Computed values

crystal & space group & system & method & remark & result \\
\hline
Ba$_{6}$Os$_{2}$N$_{6}$O & R$\bar{3}$, rhombohedral & - & r²SCAN & - & ΔE$_{f}$ -0.99 eV per atom \\
vanadium(III) oxyfluoride & Pnma, orthorhombic & (001) surface, thickness t = 10.3 Å & r²SCAN & - & magnetic moment per atom 0.67 Bohr magnetons per atom \\
barium iron niobate & Fm$\bar{3}$m, cubic & point defect $\mathrm{V_{Fe}}$[0], supercell of 40 atoms & HSE & not the ground state; doubtful: the moment doesn't fit the electron count, so bands are partly filled on this k-mesh & calculated maximum gap around the Fermi energy 1.595 eV; calculated energy separation between the highest filled and lowest empty states 0.000 eV; net spin magnetisation per cell 14.25 Bohr magnetons; maximum atom-resolved spin moment 4.024 Bohr magnetons \\
WPO$_{5}$ & C2/c, monoclinic & point defect $\mathrm{Se_{O}}$ (site 3 of 3), 1 in every 20 substituted & GGA-PBEsol & - & density of states within about 0.4 eV of the Fermi energy 0.414 states/eV per atom \\
Zn14FeS6Se9 & P1 & - & PBEsol+DMFT & - & largest paramagnetic-state d-shell local moment at long times 3.844 Bohr magnetons; maximum equal-time d-shell moment 3.869 Bohr magnetons \\
BaMg$_{2}$Ag$_{2}$Ga$_{2}$ & R$\bar{3}$m, rhombohedral & (10$\bar{1}$1) surface, thickness t = 7.8 Å & optPBE-vdW & doubtful: it includes the strain energy of another functional's geometry & surface energy per unit area 0.85 J/m² \\
WRh$_{3}$ & P6$_{3}$/mmc, hexagonal & point defect $\mathrm{Cu_{W}}$, 1 in every 6 substituted & r²SCAN & - & energy of substitution 1.21 eV \\
Na$_{2}$ScO$_{6}$I & R$\bar{3}$, rhombohedral & (11$\bar{2}$0) surface, thickness t = 11.0 Å & HISS & - & IP 7.78 eV \\